1. Ag3W (space group Fm-3m): PBEsol (remark: doubtful: the cell and its end members may not have kept one structure) mixing energy relative to W and Ag in the Im3̄m structure 800.3 meV/atom